Simulation summary

HSE06 ΔSCF on r²SCAN geometries predicts that an O atom (neighbours Ga at 1.86 Å (which has 4 O), In at 2.08 Å (5 O), Zn at 2.24 Å (6 O), In at 2.30 Å (4 O); 3.53 Å from the defect) at an O vacancy holding one H (charge -1; as H on metal; the missing O was bonded to 2 In, 1 Ga and 1 Zn; nearest metals In at 1.9 Å, Ga at 1.9 Å, Zn at 2.0 Å, In at 2.7 Å and Ga at 3.6 Å) in amorphous InGaZnO4 (cooled at 270 K/ps) (remark: not checked against measurements; a learned potential made the glass; it may ionize in a larger cell; metals trap two of the electrons, and in HSE06 such forms are almost never as stable as charge +1; without the cell's charged background, about 0.2 eV higher per unit of positive charge) has an O 1s core-level binding energy shift relative to the O average in the defect-free film of 0.03 eV.